First-principles data

At the r²SCAN+rVV10 level, a short-circuited TiN(111)/Hf0.5Zr0.5O2(001)/TiN(111) capacitor with a polar Pca2_1 film and N-terminated electrodes (8 cation planes thick, ordered alloy, rock-salt TiN strained to fit the film, abrupt single-domain model, polarization counted from cubic fluorite, with 1/2 H added for each outermost cation at its top interface, polarized away from the top interface, at the interface that the polarization points toward) (remark: not checked against measurements; an electrode reconstructed; the film reconstructed here) shows an areal density of contacts from the film's Hf to the electrode's Ti of 11.4 per nm², a shortest length of contacts from the film's Hf to the electrode's Ti of 3.19 Å and a mean length of contacts from the film's Hf to the electrode's Ti of 3.52 Å.
At the r²SCAN+rVV10 level, an orthorhombic (Pca2_1) Hf0.5Zr0.5O2(001) ferroelectric capacitor with Mo(110) electrodes at zero bias (8 cation planes thick, ordered alloy, bcc Mo strained to fit the film, abrupt single-domain model, polarization counted from cubic fluorite, with Ti in place of the metal of the electrode's first plane at its top interface, polarized toward the top interface, at the interface that the polarization points toward) (remark: not checked against measurements; the film reconstructed here) shows an areal density of contacts from the film's Hf to the electrode's Ti of 12.6 per nm², a shortest length of contacts from the film's Hf to the electrode's Ti of 2.87 Å and a mean length of contacts from the film's Hf to the electrode's Ti of 3.25 Å.